DFT results

Task: estimate the DFT (PBEsol) result for the B$_4$P$_2$AsSb (11$\bar{2}$0) surface in R3m (8.4 Å thick).
Answer: ionization energy 5.1 eV

Task: estimate the HISS result for the sodium tetrathiotantalate (100) surface in I$\bar{4}$2m (15.4 Å thick).
Answer: ionization energy 6.5 eV

Q: What does HSE06 hybrid DFT give for the ordered Cd$_{0.2}$Zn$_{0.8}$Se$_{0.8}$Te$_{0.2}$ (010) surface in Imm2 (8.2 Å thick)?
A: The ionization energy is 5.5 eV.

Q: What does r²SCAN+D4 give for the barium trisulfide (100) surface in Aea2 (10.3 Å thick)?
A: The ionization energy is 4.4 eV.

Q: What does DFT (PBEsol) give for the SbP$_5$ (001) surface in P2$_1$/m (5.4 Å thick)?
A: The ionization energy is 4.8 eV.

Q: What does HSE06 hybrid DFT give for the (001) surface of SrMoF6 in Fm-3m (13.0 Å film)?
A: The ionization energy is 6.4 eV.

Q: What does HSE06 hybrid DFT give for the Pb$_6$Se$_5$ (010) surface in C2/m (12.6 Å thick) (remark: doubtful: this k-mesh is coarse for a metal)?
A: The ionization energy is 4.4 eV.

Task: estimate the rev-vdW-DF2 result for a free-standing 2D crystal of ordered Sn$_{0.75}$Ge$_{0.25}$SSe.
Answer: ionization energy 6.1 eV